Calculated properties

When the etch step (*Si)2(*SiF)Si• + Br2(g) → (*Si)2(*SiF)SiBr + Br(g) (the dangling bond taking Br from Br2) on Si(100)-(2×1):F with one F per dimer atom (1.18 nm² cell) is calculated with rev-vdW-DF2//r²SCAN+rVV10 (remark: r2SCAN+rVV10 missed its lab check on barriers; no saddle was found; other bonds change too; semilocal DFT tends to lower or remove radicals' barriers), the overall barrier (largest rise from any state to a later one, desorption included) is 1.70 eV.